formula	system	method	remark	mean majority-channel Mn-d state energy in the valence band, E − E$_{VBM}$ [eV]	bottom of the majority-spin Mn d level in the valence band (above the valence band edge) [eV]	upper bound of the majority-spin Mn d resonance in the valence band relative to the VBM [eV]	occupancy of the spin-majority Mn-derived d level in the VB [%]	share on Mn of the majority-spin Mn d level in the valence band [%]
Mn-doped ZnO (P63mc, 1.39% of Zn sites substituted, 5.9×10²⁰ cm⁻³)	non-SOC calculation, ordered array of neutral impurities, host at its undoped r2SCAN lattice constants	TASK on r2SCAN geometries	not checked against measurements	-0.14	-0.22	-0.11	100	36